Calculated properties

formula; system; method; Si–C distance to the 4 nearest C neighbors [Å]; longitudinal force constant ΦL(Si–C) for the 4 C atoms nearest to Si [eV/Å²]
cubic diamond (carbon); Si(C), uncharged; HSE06; 1.71; 30.5